Within AM05, SrCo₂In₂ intermetallic (I4/mmm, No. 139) is found to have a formation energy per atom of 0.1 eV/atom.

Within PET-OMAD-S (machine-learned potential), MoNbPd4 (Pmmm) is found to have an isotropic shear modulus μ (Hill approximation) of 95.93 GPa, a Young's modulus E in the Hill approximation of 252.0 GPa, a Poisson's ratio (Hill) of 0.314, a polycrystalline longitudinal sound velocity of 5.561 km s⁻¹, a shear sound speed (polycrystalline) of 2.898 km s⁻¹ and a θD^el of 392.4 K.

HfTiN₂S (I4mm, No. 107) (+1% biaxial strain in the (001) plane, other dimensions held) was studied in HSE06, where its lowest zone-centre optic mode frequency (negative when imaginary) equals 68.78 cm⁻¹.

InGa₃As₄ (indium gallium arsenide) (Pmm2, No. 25) was studied in SevenNet-0 (machine-learned potential), where its average volume per atom equals 25 Å³ per atom.

Within r²SCAN, YRuRh2C (P4/mmm) is found to have a density of states within about 0.2 eV of the Fermi energy of 0.628 states/eV per atom.

Measurements on CuInSe2 (I-42d) find a band gap of 1.04 eV (298 K). Within HSE06, CuInSe2 (P-4m2) is found to have a theoretical Eg^dir of 0.682 eV.

TiMo₂Ga₉ intermetallic (Fmmm, No. 69) was studied in HSEsol, where its average volume per atom equals 15 Å³ per atom.

V₆Mo₃ZnSn₂ intermetallic (Immm, No. 71) was studied in r²SCAN (remark: doubtful), where its formation energy per atom equals 0.0 eV/atom.

Cd5ZnSSe5 (R3) (+1% biaxial strain in the (0001) plane) was studied in r²SCAN, where its theoretical Eg^dir equals 1.275 eV.

Pb₂Hg₄Se₃S₃ (P1, No. 1) was studied in evGW0@r2SCAN, where its theoretical electronic band gap equals 2.0 eV.

Sc₃SeS₂ (Cmcm, No. 63) was studied in WC, where its theoretical electronic band gap equals 0.0 eV.

Within r²SCAN, Ba₃Sr intermetallic (Cmmm, No. 65) is found to have a cell length a of 5.038 Å, a b-axis length of 7.047 Å, a c-axis lattice parameter of 14.13 Å, a calculated density of 3.306 g/cm3 and a mean nearest-neighbour (NN) spacing of 4.300 Å.